Computed values

Crystal & System & Functional & Result \\
\hline
gaseous GaMe2(NH3)⁻ & singlet, in loosely held pieces, anion of: amminedimethylgallium & ωB97X-D3(BJ) & smallest Ga–C separation 2.096 Å; r(Ga-N) 3.164 Å \\
gaseous GaMe(iBu) & name: isobutyl(methyl)gallium & ωB97X-D3(BJ) & shortest distance from the central gallium atom to a ligand carbon atom 1.995 Å; maximum Ga–C distance (central atom to ligand) 2.002 Å; C–Ga–C valence angle 118 ° \\
gaseous Ga(EtCp) & name: (ethylcyclopentadienyl)gallium & ωB97X-D3(BJ) & shortest distance from the central gallium atom to a ligand carbon atom 2.393 Å; maximum Ga–C distance (central atom to ligand) 2.402 Å \\
gaseous Ga(allyl)3⁺ & doublet, cation of: tris(allyl)gallium & ωB97X-D3(BJ) & shortest distance from the central gallium atom to a ligand carbon atom 1.955 Å; maximum Ga–C distance (central atom to ligand) 3.933 Å; smallest allyl-Ga-allyl angle 71 degrees; largest allyl-Ga-allyl angle 118 degrees \\